## B$_3$ClEu$_5$O$_9$ in C222$_1$
DFT (r2SCAN) results
elastic constant (C11): 168 GPa
elastic constant (C12): 54.1 GPa
elastic constant (C13): 62.4 GPa
elastic constant (C22): 108 GPa
elastic constant (C23): 61.0 GPa
elastic constant (C33): 128 GPa

## NiO$_{24}$P$_6$V$_3$ in P1
r²SCAN+U results
elastic constant (C24): -3.6 GPa
elastic constant (C25): -5.8 GPa
elastic constant (C26): -5.7 GPa
elastic constant (C34): -0.5 GPa
elastic constant (C35): 0.4 GPa
elastic constant (C36): -0.3 GPa

## Ag$_5$Ca$_{12}$Mg in Immm
DFT (r2SCAN) results
elastic constant (C44): 10.4 GPa
elastic constant (C55): 15.1 GPa
elastic constant (C66): 12.8 GPa

## AsBeLi in P4/nmm
DFT (r2SCAN) results
elastic constant (C11): 161 GPa
elastic constant (C12): 6.0 GPa
elastic constant (C13): 20.7 GPa
elastic constant (C33): 102 GPa
elastic constant (C44): 38.0 GPa
elastic constant (C66): 14.5 GPa

## BaCoZn3 in Pm-3m
DFT (r2SCAN) results
elastic constant (C11): 137 GPa
elastic constant (C12): 21.9 GPa
elastic constant (C44): 16.8 GPa

## Ag$_2$SbTe$_2$ in P-1
r²SCAN+rVV10 results
elastic constant (C24): -8.8 GPa
elastic constant (C25): -1.6 GPa
elastic constant (C26): 0.5 GPa
elastic constant (C34): 2.4 GPa
elastic constant (C35): -0.1 GPa
elastic constant (C36): 2.4 GPa

## MoRhV$_2$ in Cmcm
DFT (r2SCAN) results
elastic constant (C11): 382 GPa
elastic constant (C12): 149 GPa
elastic constant (C13): 155 GPa
elastic constant (C22): 359 GPa
elastic constant (C23): 172 GPa
elastic constant (C33): 359 GPa

## HgGeSb2 in I-42d
r²SCAN+rVV10 results
elastic constant (C11): 71.8 GPa
elastic constant (C12): 39.3 GPa
elastic constant (C13): 40.9 GPa
elastic constant (C33): 68.2 GPa
elastic constant (C44): 31.7 GPa
elastic constant (C66): 31.6 GPa

## La2MgCBi in P4/mmm
r²SCAN+rVV10 results
elastic constant (C11): 140 GPa
elastic constant (C12): 28.6 GPa
elastic constant (C13): 43.0 GPa
elastic constant (C33): 124 GPa
elastic constant (C44): 53.7 GPa
elastic constant (C66): 29.5 GPa

## C$_2$Ca$_2$Mn$_2$N in C2/m
DFT (r2SCAN) results
elastic constant (C11): 232 GPa
elastic constant (C12): 36.9 GPa
elastic constant (C13): 67.6 GPa
elastic constant (C22): 206 GPa
elastic constant (C23): 61.4 GPa
elastic constant (C33): 186 GPa

## Co4Pt in I4/m
DFT (r2SCAN) results
elastic constant (C11): 283 GPa
elastic constant (C12): 145 GPa
elastic constant (C13): 178 GPa
elastic constant (C33): 287 GPa
elastic constant (C44): 131 GPa
elastic constant (C66): 90.5 GPa

## gold(I) iodide in P4$_2$/ncm
r²SCAN+rVV10 results
elastic constant (C11): 30.3 GPa
elastic constant (C12): 10.9 GPa
elastic constant (C13): 13.0 GPa
elastic constant (C33): 27.0 GPa
elastic constant (C44): 8.9 GPa
elastic constant (C66): 5.5 GPa

## HfTe$_4$Ti$_2$ in C2/m
r²SCAN+rVV10 results
elastic constant (C11): 128 GPa
elastic constant (C12): 37.1 GPa
elastic constant (C13): 28.1 GPa
elastic constant (C22): 89.6 GPa
elastic constant (C23): 27.5 GPa
elastic constant (C33): 105 GPa

## IrMgRh$_2$ in Cmmm
DFT (r2SCAN) results
elastic constant (C11): 381 GPa
elastic constant (C12): 203 GPa
elastic constant (C13): 83.6 GPa
elastic constant (C22): 321 GPa
elastic constant (C23): 162 GPa
elastic constant (C33): 449 GPa

## Cu$_2$FO$_4$P in C2/c
DFT (r2SCAN) results
elastic constant (C44): 46.6 GPa
elastic constant (C55): 64.6 GPa
elastic constant (C66): 45.4 GPa
elastic constant (C15): -13.3 GPa
elastic constant (C25): -9.6 GPa
elastic constant (C35): 13.5 GPa

## Cd$_2$Na$_2$O$_6$Te in C2/m
DFT (r2SCAN) results
elastic constant (C44): 12.0 GPa
elastic constant (C55): 26.2 GPa
elastic constant (C66): 52.6 GPa
elastic constant (C15): 0.6 GPa
elastic constant (C25): -5.9 GPa
elastic constant (C35): -12.9 GPa

## BaCaGaGeN in P2$_1$/m
DFT (r2SCAN) results
elastic constant (C44): 30.2 GPa
elastic constant (C55): 33.2 GPa
elastic constant (C66): 35.6 GPa
elastic constant (C15): 5.9 GPa
elastic constant (C25): -2.5 GPa
elastic constant (C35): 17.4 GPa

## CrFe$_4$Pt in F-43m
DFT (r2SCAN) results
elastic constant (C11): 255 GPa
elastic constant (C12): 116 GPa
elastic constant (C44): 120 GPa

## C$_4$H$_{14}$CaN$_2$O$_7$ in P-1
r²SCAN+rVV10 results
elastic constant (C44): 8.1 GPa
elastic constant (C55): 8.8 GPa
elastic constant (C66): 4.3 GPa
elastic constant (C14): 1.6 GPa
elastic constant (C15): 2.2 GPa
elastic constant (C16): 0.9 GPa

## Al$_2$F$_{12}$Li$_3$Na$_3$ garnet
DFT (r2SCAN) results
elastic constant (C11): 94.7 GPa
elastic constant (C12): 32.0 GPa
elastic constant (C44): 29.7 GPa

## AlGaV$_3$ in C2/m
DFT (r2SCAN) results
elastic constant (C44): 42.5 GPa
elastic constant (C55): 80.2 GPa
elastic constant (C66): 102 GPa
elastic constant (C15): 8.3 GPa
elastic constant (C25): -20.5 GPa
elastic constant (C35): -16.5 GPa

## dolomite-type B$_2$CaO$_6$Sn
DFT (r2SCAN) results
elastic constant (C11): 283 GPa
elastic constant (C12): 94.5 GPa
elastic constant (C13): 81.7 GPa
elastic constant (C33): 146 GPa
elastic constant (C44): 53.0 GPa
elastic constant (C14): 19.9 GPa

## Ba$_2$Ga$_6$Ir in P-3m1
DFT (r2SCAN) results
remark: elastically unstable
elastic constant (C11): 18.8 GPa
elastic constant (C12): 39.3 GPa
elastic constant (C13): 31.7 GPa
elastic constant (C33): 85.4 GPa
elastic constant (C44): 30.6 GPa
elastic constant (C14): -7.1 GPa

## Ir$_5$La in P6/mmm
DFT (r2SCAN) results
elastic constant (C11): 314 GPa
elastic constant (C12): 193 GPa
elastic constant (C13): 172 GPa
elastic constant (C33): 483 GPa
elastic constant (C44): 98.3 GPa